Simulation summary

When gaseous AuCl(PF3)⁺ (doublet, cation of: chloro(trifluorophosphine)gold) is calculated with ωB97X-D3(BJ), the Au–Cl distance is 2.294 Å, the Au–P distance is 2.265 Å and the Cl–Au–P interatomic angle is 178 deg.
When a Ga atom (bonded to 5 O; to 6 O without the defect; 2.24 Å from the defect) at an O vacancy holding two H (charge 0; as two H on metals; the missing O was bonded to 4 Ga; nearest metals Ga at 1.8 Å, Ga at 2.1 Å, Ga at 2.2 Å, Ga at 2.3 Å and Ga at 3.2 Å) in amorphous Ga2O3 is calculated with LAK on r2SCAN geometries (remark: such values missed their lab check; a learned potential made the glass), the ⁷¹Ga NMR quadrupolar coupling parameter C_Q is -20.0 MHz.
When V_O with added H near the a-Al2O3/a-InGaZnO4 interface (in the amorphous Al2O3, 5.1 Å away from interface 2) is calculated with HSE06 hybrid DFT (remark: one site in one model; the passivant doesn't stay bonded at the defect; its depth differs with its charge), the net spin moment of the cell at charge +3 is 0.00 Bohr magnetons, the nearest-neighbor distance of the H atom, to O, charge state +3 is 0.963 Å and the IAO partial charge on H (charge state +3) is 0.40 e.
We ran rev-vdW-DF2 on NH3 adsorbed on Ir(111) precovered with 1.2 (MeCp) per nm² (1.61 nm² cell) (remark: this method missed its lab check on clean surfaces; the clean surface's cell may differ in width) and found that its change in E_ads with respect to the pristine surface (positive = less strongly bound) is 0.23 eV.
When the reaction CCHCHCHCCC* + O* → CCCHCHCCC* + OH* on Mo(110) is calculated with r2SCAN+rVV10//rev-vdW-DF2 (remark: the same calculation in rev-vdW-DF2 missed its lab check; the barrier may be far too high, as the path may not begin at the reactant's lowest pose), the activation barrier with respect to the separately adsorbed reactants is 1.94 eV.
When the gas-phase reaction Si(CH2SiMe3)F3 → SiF3 + CH2SiMe3 is calculated with ωB97M-V//PBE0-D3(BJ), the bond dissociation enthalpy at 298 K is 438.8 kJ/mol, the reaction Gibbs energy, ΔrG, at T = 298 K and p = 1 bar is 381 kJ/mol, the reaction Gibbs energy, ΔrG, at T = 500 K and p = 1 bar is 341 kJ/mol and the reaction Gibbs energy, ΔrG, at T = 700 K and p = 1 bar is 300 kJ/mol.
We ran r2SCAN-D4/SMD//B3LYP-D4 with no outer waters on the aqueous conversion of [Cu(C3H6NO2)(H2O)4]⁺ (octahedral, doublet, ligand bound by 1 amine N and 1 carboxyl O) to [Cu(C3H6NO2)(H2O)3]⁺ (square pyramidal, doublet, ligand bound by 1 amine N and 1 carboxyl O) (balanced by liquid water; ligand, in any protonation state: β-alaninate) (remark: not checked against measurements) and found that its standard Gibbs energy change (ΔG°, 25 °C) is -1.0 kJ/mol.
We ran harmonic transition-state theory on r2SCAN+rVV10//rev-vdW-DF2 on the elementary step CH3C(CH2)OH* + * → CH3C(CH)OH* + H* on RuAl(100) with Al termination (remark: the same calculation in rev-vdW-DF2 missed its lab check on barriers) and found that its log10(k1/s⁻¹), forward step, T = 200 °C is -2.2, its log10(k1/s⁻¹), forward step, T = 300 °C is 0.7, its log10(k1/s⁻¹), forward step, T = 400 °C is 2.7, its log10 of the backward rate constant in site⁻¹ s⁻¹ at 300 °C and unit coverages is 2.5 and its reactive sticking coefficient at 300 °C (log10) is -6.3.
When the gas-phase reaction TeH(OSiMe3) → Te + SiMe3(OH) is calculated with PBE0-D3(BJ) (remark: not checked against measurements; spin-orbit coupling is treated only roughly), the enthalpy of reaction at 298 K is 46.9 kJ/mol and the reaction entropy at a temperature of 298 K and a pressure of 1 bar is 118 J/(mol K).
We ran r2SCAN meta-GGA on wurtzite AlN alloyed with Sc at 25% of the cation sites ((0001) film, εxx = εyy = 0%, single SQS cell (Al36Sc12N48)) (remark: not checked against measurements) and found that its lattice constant a is 3.223 Å and its unit-cell dimension along the c axis is 5.010 Å.
When the reaction Si2H6* + Br* → SiH3SiH2* + HBr* on Si-terminated Mo3Si(110) is calculated with rev-vdW-DF2 (remark: this method missed its lab check; an adsorbate has partly split), the activation barrier with respect to the separately adsorbed reactants is 0.97 eV.
We ran r2SCAN meta-GGA on Ga-substituted Pbca Hf0.5Zr0.5O2 (antipolar orthorhombic), Ga/(all cations) = 6.25%, compensating O vacancy site fraction = 1.56% (in-plane lattice fixed to the polar phase's (001) plane at -2% biaxial strain, most stable orientation of this phase, one Hf15Zr15Ga2O63 special quasirandom structure) (remark: not checked against measurements) and found that its shortest axis of the pseudocubic unit cell is 4.937 Å, its middle pseudocubic lattice parameter is 5.158 Å and its longest edge of the pseudocubic cell is 5.238 Å.
When P at the Σ7 (0001) twist grain boundary in hcp Ru (one solute atom per 1.33 nm²) is calculated with r2SCAN meta-GGA (remark: not checked against measurements), the ΔE_seg,FS from substitutional bulk Ru, minimum-energy site on either fracture surface, negative if bound is -2.65 eV.
We ran HSE06 (relaxed in HSE06) on interstitial H in amorphous InGaZnO4 (mean over samples, Fermi level at the conduction band minimum, against ½H2) (remark: a learned potential made the glass; not checked against measurements) and found that its E_f at the most stable site (q = +1) is -1.03 eV and its energy of formation at the most favourable site (charge -1, only the hydride included at -1) is 0.60 eV.
When a C atom (bonded to 2 H, N and C; one of 4 alike) of intact adsorbed SiH2(NEt2)2 on clean Si-Co-Si trilayer-terminated CoSi2(111) (θ = 0.91 nm⁻²) is calculated with PBEsol ΔSCF on r2SCAN+rVV10 geometries (remark: its lab check passed, but had no case like this; partly dissociated, with a bond stretched by over 18%; at best metastable, as a reacted form is lower), the C 1s core-level binding energy (CLBE, Fermi-level reference, aligned to one measured peak) is 285.39 eV.
When wurtzite Al0.67Sc0.33N alloyed with Ga at 25% of the cation sites (σ = 0, Al20Sc16Ga12N48 SQS (one configuration), homogeneous P reversal, wurtzite → h-BN-like → inverted wurtzite) is calculated with DFT-LDA, the half of the polarisation reversal 2P_s along the c-axis is 114.3 μC/cm2.
When a free-standing (010) film of 6 cation layers cut from polar orthorhombic (Pca21) Hf0.5Zr0.5O2 (polar axis c, Hf and Zr in alternate planes, with 4 H2O taken up on each face per 27 Å² cell) is calculated with HSE06 on r2SCAN+rVV10 geometries (remark: not checked against measurements; some molecules are loosely bound and turn easily; sensitive to the arrangement of H; the k-mesh can miss a band edge), the electron affinity from the bulk CBM, averaged over both surfaces is 2.90 eV.
When a freestanding 0.66-nm-thick (112)-oriented thin film of NbP [I41md, no. 109] (6 atomic layers thick, inequivalent surfaces, Nb termination on top, current in the [1-10] direction at 300 K) is calculated with PBEsol + non-self-consistent spin-orbit coupling on rescaled r2SCAN geometries (remark: not checked against measurements; functionals differ widely on its moments), the ballistic conductance normalised to width is 4.58 G₀/nm, the ballistic conductance per unit area is 0.544 ×10¹⁵ S/m², the area-normalized ballistic conductance relative to bulk is 8.44 and the conductivity ratio σ/σ_bulk assuming equal, constant relaxation times is 3.65.
We ran PBEsol on r2SCAN+rVV10 geometries on a free-standing (001) slab of polar orthorhombic (Pca21) ZrO2 with 6 cation layers (clean slab at -3% equibiaxial strain, polar axis along [001], surfaces named for the initial (as-cut) polarization direction) (remark: not checked against measurements) and found that its parent-crystal energy at the film's strain, referenced to the bulk monoclinic P21/c phase at zero strain is 126.6 meV per cation.
When H_i near the a-Al2O3/a-SiO2 interface (z = 1.5 Å into a-SiO2 (z = 0 at interface 2), nearest bonded atoms 1 O at q = +1 and 1 Al at q = -1) is calculated with HSE06 hybrid DFT (remark: one site in one model; shallow levels aren't counted), the thermodynamically stable charge state with EF at the valence band maximum of amorphous Al2O3 is 1 e and the stable charge state with the Fermi level at the conduction band minimum of a-Al2O3 is -1 e.
We ran transition-state theory on rev-vdW-DF2//r2SCAN+rVV10 on the reaction OH* + toluidine → C7H8N* + H2O (toluidine = p-toluidine) on amorphous SiO2 with 4.1 OH per nm² (1.45 nm² cell, gas at 10 Pa) (remark: this method missed its lab check on sticking probabilities; one patch of a glass that a learned potential made; the slab has a lower form) and found that its kB T² d ln k/dT for the reaction from the adsorbed state at 250 °C is 1.57 eV, its base-10 logarithm of the unimolecular rate constant from the adsorbed state in s⁻¹ at 250 °C is -3.0, its decadic logarithm of the reverse reaction rate constant, k in s⁻¹, at 250 °C is 2.6 and its log10 of the reactive uptake coefficient at 250 °C is -12.0.
When gaseous Sc(SiH3)Cl2⁺ (doublet, rearranged, cation of: dichloro(silyl)scandium) is calculated with ωB97X-D3(BJ), the Sc–Si distance is 2.901 Å and the d_min(Sc–Cl) is 2.253 Å.
When gaseous RhHF2 (name: difluorohydridorhodium) is calculated with ωB97X-D3(BJ), the harm. freq. (mode 1/6, ascending) is 156 cm^-1, the harm. freq. (mode 2/6, ascending) is 192 cm^-1, the harm. freq. (mode 3/6, ascending) is 584 cm^-1, the harm. freq. (mode 4/6, ascending) is 680 cm^-1, the harm. freq. (mode 5/6, ascending) is 718 cm^-1 and the harm. freq. (mode 6/6, ascending) is 2246 cm^-1.
When hexagonal RhB is calculated with LAK (remark: not checked against measurements), the (ρ₀λ)_a, constant mean free path is 23.2 ×10⁻¹⁶ Ω m², the ρ₀λ product along c (constant mean free path approximation) is 13.4 ×10⁻¹⁶ Ω m² and the product of bulk resistivity and electron mean free path, averaged over current directions, with constant mean free path is 18.7 ×10⁻¹⁶ Ω m².
When vanadium replacing Zn in wurtzite ZnO (charge +2, spin 1/2, about Cs symmetry, nucleus: Zn with 4 O at 1.93 to 2.09 Å, 3.31 Å from the atom with the most spin, mean of 2 alike) is calculated with r2SCAN on HSE06 geometries (remark: the isotropic part lacks core polarization), the a_iso(⁶⁷Zn) is 7.24 MHz and the b(⁶⁷Zn) (hyperfine convention A∥ = a + 2b) is 0.39 MHz.
We ran RPBE at r2SCAN's lattice on interstitial Al in wurtzite AlN [P63mc] (charge +1, Cs symmetry) and found that its Al–N bond length (shortest at the defect, 72-site supercell) is 1.842 Å.
We ran HSE06 hybrid DFT on Mn replacing Ga in wurtzite GaN [P63mc, no. 186] (charge +2, spin 1, about C3v symmetry, nucleus: Ga with 4 N at 1.92 to 2.05 Å, 3.21 Å from the atom with the most spin, mean of 9 alike) (remark: the isotropic part lacks core polarization) and found that its smallest-magnitude principal value of the ⁶⁹Ga hyperfine tensor is 24.3 MHz, its ⁶⁹Ga A-tensor eigenvalue of intermediate magnitude is 24.5 MHz and its principal value of A(⁶⁹Ga) with the greatest magnitude is 29.7 MHz.
We ran DFT (PBEsol) on the Rh atom adsorbed on Rh–Si-terminated B20-RhSi(100) (unreconstructed, termination with the lowest surface energy) (remark: not checked against measurements) and found that its effective formation energy at 300 °C relative to the stoichiometric bulk crystal is 1.28 eV.
When LiMg2Tl [Fm-3m, no. 225] (r2SCAN-optimized geometry) is calculated with r2SCAN meta-GGA (remark: the lattice has imaginary phonons at 295 K in one or more functionals), the G/A (ballistic) across (001) is 0.310 ×10¹⁵ S/m², the G/A (ballistic) across (110) is 0.311 ×10¹⁵ S/m² and the G/A (ballistic) across (111) is 0.310 ×10¹⁵ S/m².
When S trapped at a vacancy of Si in TiSi2 [Fddd] (S next to 5 Ti and 7 Si) is calculated with PBEsol on rescaled r2SCAN geometries (remark: not checked against measurements), the interstitial S–vacancy binding energy without zero-point correction (positive = attractive) is 5.46 eV and the S–vacancy binding energy (relative to interstitial S, positive for attraction, with r2SCAN ZPE correction) is 5.46 eV.
When Ru on Hf's site in monoclinic HfO2 [P21/c] (charge -1, spin 1/2, about C1 symmetry, nucleus: O with 1 Ru at 2.00 Å and 2 Hf at 2.04 to 2.06 Å, 2.0 Å from the atom with the most spin) is calculated with r2SCAN on HSE06 geometries (remark: in a test radical the isotropic part was over 25% off the all-electron value), the ¹⁷O A_iso is -1.08 MHz and the axial component of the ¹⁷O hyperfine tensor, (A∥ − A_iso)/2 is -4.96 MHz.
We ran transition-state theory on ωB97M-V//r2SCAN+rVV10 on the reaction N-H* + PH2(tBu) → N-PH(tBu)* + H2 (PH2(tBu) = (tert-butyl)phosphine) on amorphous Si3N4 with surface densities of 4.3 NH2 and 4.3 NH per nm² (1.16 nm² surface unit cell, gas-phase pressure of 10 Pa) (remark: r2SCAN+rVV10 missed its lab check on sticking probabilities; its edge-sharing tetrahedra may be unusually reactive; one patch of a glass that a learned potential made; the slab has a lower form; with estimated vibrations) and found that its kB T² d ln k/dT for the reaction from the adsorbed state at 250 °C is 2.34 eV, its base-10 logarithm of the unimolecular rate constant from the adsorbed state in s⁻¹ at 250 °C is -11.7, its decadic logarithm of the reverse reaction rate constant, k in s⁻¹, at 250 °C is -6.8 and its log10 of the reactive uptake coefficient at 250 °C is -23.4.